Calculated properties

monoclinic HfO2, lithium–indium complex (Li(i)–In(Hf)), in its lowest form at each charge by HSEsol (remark: not checked against measurements) -> relaxation volume (charge 0) 5.7 Å³, slope of the formation energy with tensile biaxial strain in the (001) plane (charge 0) -67 meV/%, slope of the formation energy with tensile strain under uniaxial stress along [100] (charge 0) -55 meV/%
rhombohedral perovskite AlLaO3, substitutional strontium impurity at the lanthanum site, in its lowest form at each charge by HSEsol (remark: rough, as the host's stress is far from linear; not checked against measurements) -> relaxation volume (charge 0) 0.2 Å³
theta-Al2O3 [C2/m], Hf on Al's site next to Mg on Al's site, in its lowest form at each charge by DD-r2SCAN (remark: not checked against measurements) -> relaxation volume (charge -1, Fermi level at the valence band top) 16.8 Å³, relaxation volume (charge -1, Fermi level at the conduction band bottom) 9.6 Å³
cubic Y2O3 [No. 206], manganese interstitial, in the lowest form on its migration path by r2SCAN (remark: depends on the cell's size; a rival form or path lies close; an unsure charge correction; not checked against measurements) -> relaxation volume (charge +3, Fermi level at the valence band top) 13.4 Å³, relaxation volume (charge +3, Fermi level at the conduction band bottom) 26.5 Å³